Simulation summary

Formula & Space group & Method & Surface formation energy [J m-2] \\
\hline
Ca3Al2Sn2SiO12 (110) & I41/acd, No. 142 & DFT (r2SCAN) & 2.18 \\